{"formula": "Mo(110) (clean) vs. a-Al2O3 (7.2 OH nm⁻²)", "case": "initial uptake of trimethylgallium after the inhibitor aniline (100 Pa; a full layer wherever it stays), at 10 Pa precursor", "xc": "transition-state theory on optB88-vdW//r²SCAN+rVV10 (no better than guessing on published processes)", "remark": "r2SCAN+rVV10 missed its lab check on sticking probabilities; first steps on ideal surfaces, not a film's selectivity; one patch of a glass that a learned potential made; the slab has a lower form; this approach missed its lab check on selectivity", "log10 of the ratio of the uptake rate on Mo(110) to that on Al2O3 at 150 °C": -15.2}